Calculations on an inhibitor layer of bis(dimethylamino)dimethylsilane (bound by SiMe2(NMe2)2 + H* → SiC4H12N* + C2H7N) on TiN(111) + 1 ML O (next-layer N sites) + 1/3 ML H (on O) (supercell area of 1.62 nm²) with optB88-vdW//r2SCAN+rVV10 (remark: r2SCAN+rVV10 missed its lab check on layers' densities and losses; sensitive to the site; some protons have moved; this layer may not form) yield a reaction energy per molecule for raising the grafting density from 0 to 0.6 nm⁻² of -2.06 eV, a reaction energy per molecule for raising the grafting density from 0.6 to 1.2 nm⁻² of -1.25 eV, a reaction energy per molecule for raising the grafting density from 1.2 to 1.8 nm⁻² of -0.76 eV and a reaction energy per molecule for raising the grafting density from 1.8 to 2.5 nm⁻² of -0.64 eV.
Calculations on an inhibitor layer of hexamethyldisilazane (bound by SiMe3(NHSiMe3) → Si2C6H18N* + ½ H2) on bare W(110) surface (supercell area of 1.48 nm²) with r2SCAN+rVV10 (remark: this method missed its lab check on layers' densities and losses; a molecule has in effect broken) yield a reaction energy per molecule for raising the grafting density from 1.3 to 2 nm⁻² of -1.45 eV.
Calculations on an inhibitor layer of acetic acid (bound by AcOH + OH* → C2H3O2* + H2O) on amorphous SiO2 surface with an OH density of 4.1 nm⁻² (supercell area of 1.45 nm²) with optB88-vdW//r2SCAN+rVV10 (remark: r2SCAN+rVV10 missed its lab check on layers' densities and losses; one patch of a glass that a learned potential made; the slab has a lower form) yield a reaction energy per molecule for raising the grafting density from 0 to 0.7 nm⁻² of -0.20 eV, a reaction energy per molecule for raising the grafting density from 0.7 to 1.4 nm⁻² of 0.13 eV, a reaction energy per molecule for raising the grafting density from 1.4 to 2.1 nm⁻² of -0.04 eV, a reaction energy per molecule for raising the grafting density from 2.1 to 2.8 nm⁻² of 0.15 eV, a reaction energy per molecule for raising the grafting density from 2.8 to 3.4 nm⁻² of 0.04 eV and a reaction energy per molecule for raising the grafting density from 3.4 to 4.1 nm⁻² of 0.46 eV.
Calculations on an inhibitor layer of tris(dimethylamino)(methyl)silane (bound by SiMe(NMe2)3 + H* → SiC5H15N2* + C2H7N) on amorphous HfO2 with 6.7 OH per nm² (1.19 nm² cell) with r2SCAN+rVV10 (remark: this method missed its lab check on layers' densities and losses; one patch of a glass that a learned potential made; this layer may not form) yield a reaction energy per molecule for raising the grafting density from 0 to 0.8 nm⁻² of -1.47 eV, a reaction energy per molecule for raising the grafting density from 0.8 to 1.7 nm⁻² of -1.45 eV and a reaction energy per molecule for raising the grafting density from 1.7 to 2.5 nm⁻² of -0.50 eV.
With optB88-vdW on rev-vdW-DF2 geometries, we obtain for an ordered monolayer of the aminosilane C15H35NSi (O-H* + R-SiMe2(NMe2) → O-SiMe2R* + HNMe2, R = undecyl) on hydroxylated α-Al2O3(0001) slab with 15.3 bridging OH per nm² of surface (remark: not checked against measurements; a small difference, which magnifies errors) a grafting energy per additional molecule between grafting densities of 2.04 and 2.56 nm⁻² (negative = favourable) of -2.0 eV and a grafting energy per additional molecule between grafting densities of 2.56 and 3.41 nm⁻² (negative = favourable) of 1.9 eV.
Calculations on an inhibitor layer of thiophene (bound by thiophene → C4H4S*) on bare Ru(0001) surface (supercell area of 1.57 nm²) with RPBE//r2SCAN+rVV10 (remark: r2SCAN+rVV10 missed its lab check on layers' densities and losses; a denser layer of further products may form) yield a reaction energy per molecule for raising the grafting density from 1.9 to 2.5 nm⁻² of -0.18 eV.
Calculations on an ordered monolayer of the carboxylic acid C12H24O2 (R-COOH → RCOO* + ½ H2, R = undecyl) on pristine Cu(100) with rev-vdW-DF2 (remark: not checked against measurements; a small difference, which magnifies errors) yield a grafting energy per additional molecule between grafting densities of 3.94 and 4.51 nm⁻² (negative = favourable) of -1.8 eV and a grafting energy per additional molecule between grafting densities of 4.51 and 5.26 nm⁻² (negative = favourable) of -1.8 eV.
With r2SCAN+rVV10 on rev-vdW-DF2 geometries, we obtain for an ordered monolayer of the phosphonic acid C6H7O3P (R-PO(OH)2 → RPO3* + H2, R = phenyl) on pristine Mo(110) (remark: not checked against measurements; a small difference, which magnifies errors) a grafting energy per additional molecule between grafting densities of 3.58 and 4.09 nm⁻² (negative = favourable) of -3.5 eV and a grafting energy per additional molecule between grafting densities of 4.09 and 4.77 nm⁻² (negative = favourable) of -1.7 eV.
Calculations on an inhibitor layer of 1,2,4-triazole (bound by triazole + NH2* → C2H2N3* + NH3) on a-Si3N4 with 4.3 NH2/nm² and 4.3 NH/nm² (supercell area of 1.16 nm²) with rev-vdW-DF2//r2SCAN+rVV10 (remark: r2SCAN+rVV10 missed its lab check on layers' densities and losses; one patch of a glass that a learned potential made; the slab has a lower form; this layer may not form) yield a reaction energy per molecule for raising the grafting density from 0 to 0.9 nm⁻² of -0.49 eV, a reaction energy per molecule for raising the grafting density from 0.9 to 1.7 nm⁻² of -0.35 eV, a reaction energy per molecule for raising the grafting density from 1.7 to 2.6 nm⁻² of -0.10 eV, a reaction energy per molecule for raising the grafting density from 2.6 to 3.4 nm⁻² of 0.04 eV and a reaction energy per molecule for raising the grafting density from 3.4 to 4.3 nm⁻² of 0.15 eV.